{"formula": "InGaB2N4", "sg": "R3m", "xc": "r²SCAN", "effective mass of electrons [m₀]": 0.34}
{"formula": "ordered Cs0.5Rb0.5Br2", "sg": "C2/m, No. 12", "xc": "r²SCAN+SOC", "remark": "doubtful", "effective mass of electrons [m₀]": 1.11}